crystal & symmetry & case & theory & remark & result \\
\hline
L12 TiRh₃ & - & Pt_Ti defect, substituted fraction x = 1/8 & WC & - & density of electronic states g(E) within roughly 0.4 eV on either side of the Fermi level 0.912 states/eV per atom \\
La₂Ir₃Hg & R-3m & - & optB88-vdW & doubtful: it includes the strain energy of another functional's geometry & formation energy from the elements -0.64 eV per atom \\